Computed values

Within PBEsol (partly with r²SCAN force constants) + T-matrix, P on C's site in 3C-SiC in F-43m (charge +1) (remark: not checked against measurements; the defect's scattering is probably a little low; a weak resonance can come from the cell's size) is found to have a resonant frequency of phonon–defect scattering of 6.8 THz.
Si in an interstitial position in C in Fd-3m (charge state -1, 1 unpaired electron) was studied in PBEsol (partly with r²SCAN force constants) + T-matrix (remark: not checked against measurements; leaves out scattering by the defect's spin or reorientation; from a small supercell, whose images affect the defect strongly), where its resonant frequency of phonon–defect scattering equals 6.4 THz.
Within r²SCAN + T-matrix, Te on Si's site in diamond cubic Si in Fd-3m (charge +1, 1 unpaired electron) (remark: not checked against measurements; leaves out scattering by the defect's spin or reorientation; sensitive to a small gap between the defect's levels) is found to have a resonant frequency of phonon–defect scattering of 2.4 THz.
Within PBEsol (partly with r²SCAN force constants) + T-matrix, P on N's site in wurtzite GaN in P63mc (neutral) (remark: not checked against measurements) is found to have a resonant frequency of phonon–defect scattering of 3.7 THz.
Cl on P's site in zinc-blende AlP in F-43m (charge +2) was studied in PBEsol (partly with r²SCAN force constants) + T-matrix (remark: not checked against measurements; the defect's scattering is probably a little low; a weak resonance can come from the cell's size), where its resonant frequency of phonon–defect scattering equals 2.7 THz.
A Fe dopant on a B site in c-BAs (in the q = +1 charge state) was studied in PBEsol (partly with r²SCAN force constants) + T-matrix (remark: not checked against measurements; from a small supercell, whose images affect the defect strongly), where its resonant frequency of phonon–defect scattering equals 3.4 THz.
A Fe dopant on an In site in ZB InAs (charge q = 0, 2S = 5) was studied in r²SCAN + T-matrix (remark: not checked against measurements; leaves out scattering by the defect's spin or reorientation; the host's gap nearly or wholly closes in this functional), where its resonant frequency of phonon–defect scattering equals 2.4 THz.
Within PBEsol (partly with r²SCAN force constants) + T-matrix, a Cr dopant on a B site in c-BN (charge state +1, 2 unpaired electrons) (remark: not checked against measurements; the defect's scattering is probably a little low; a weak resonance can come from the cell's size; leaves out scattering by the defect's spin or reorientation; from a small supercell, whose images affect the defect strongly) is found to have a resonant frequency of phonon–defect scattering of 6.7 THz.
In on Al's site in wurtzite AlN in P63mc (neutral) was studied in HSE06 (partly with r²SCAN force constants) + T-matrix (remark: not checked against measurements), where its resonant frequency of phonon–defect scattering equals 3.9 THz.
Ti on Mg's site in MgO in Fm-3m (charge +2) was studied in HSE06 (partly with r²SCAN force constants) + T-matrix (remark: not checked against measurements; the defect's scattering is probably a little low; a weak resonance can come from the cell's size), where its resonant frequency of phonon–defect scattering equals 6.1 THz.
A Sb dopant on a Ga site in zinc-blende GaAs in F-43m (neutral charge state) was studied in HSE06 (partly with r²SCAN force constants) + T-matrix (remark: not checked against measurements; rough, as its electronic state depends on the k-points; the force constants are rough), where its resonant frequency of phonon–defect scattering equals 0.89 THz.
Within HSE06 (partly with r²SCAN force constants) + T-matrix, As in an interstitial position in β-Si<sub>3</sub>N<sub>4</sub> (charge state +2, 1 unpaired electron) (remark: not checked against measurements; the defect's scattering is probably a little low; a weak resonance can come from the cell's size; leaves out scattering by the defect's spin or reorientation; this method makes the pure crystal's conductivity far too high; rough, as an atom is too loosely held to be harmonic) is found to have a resonant frequency of phonon–defect scattering of 1.7 THz.
Within PBEsol (partly with r²SCAN force constants) + T-matrix, a B dopant on a Be site in wurtzite BeO in P6<sub>3</sub>mc (charge state -1, B relaxed off-center) (remark: not checked against measurements; the defect's scattering is probably a little low; a weak resonance can come from the cell's size) is found to have a resonant frequency of phonon–defect scattering of 5.1 THz.
Within HSE06 (partly with r²SCAN force constants) + T-matrix, interstitial Fe in diamond-cubic Ge in Fd-3m (charge +1, 3 unpaired electrons) (remark: not checked against measurements; leaves out scattering by the defect's spin or reorientation; rough, as its electronic state depends on the k-points; rough, as an atom is too loosely held to be harmonic) is found to have a resonant frequency of phonon–defect scattering of 1.3 THz.
A Cl dopant on a P site in 3C-GaP (in the q = +2 charge state) was studied in HSE06 (partly with r²SCAN force constants) + T-matrix (remark: not checked against measurements; the defect's scattering is probably a little low; a weak resonance can come from the cell's size), where its resonant frequency of phonon–defect scattering equals 2.1 THz.
Within HSE06 (partly with r²SCAN force constants) + T-matrix, a Zr dopant on a Hf site in m-HfO<sub>2</sub> (neutral charge state) (remark: not checked against measurements; the host's anharmonic force constants fit less well than usual) is found to have a resonant frequency of phonon–defect scattering of 8.2 THz.
A N dopant on a Ge site in zinc-blende GeSi (ordered model, charge state 0, 1 unpaired spin, off-center N after relaxation) was studied in PBEsol (partly with r²SCAN force constants) + T-matrix (remark: not checked against measurements; leaves out scattering by the defect's spin or reorientation; from a small supercell, whose images affect the defect strongly; the real, disordered material conducts heat much less well), where its resonant frequency of phonon–defect scattering equals 4.4 THz.
An Au dopant on an In site in ZB InP (in the q = -2 charge state) was studied in r²SCAN + T-matrix (remark: not checked against measurements; the defect's scattering is probably a little low; a weak resonance can come from the cell's size), where its resonant frequency of phonon–defect scattering equals 1.2 THz.